Computed values

- Ga₂Mo₄O₉ in P-3c1: derived from the RPA on the spins' coupling (on r2SCAN+U's orbitals) RPA stabilization energy of the lowest antiferro- or ferrimagnetic order over FM 417 meV per magnetic atom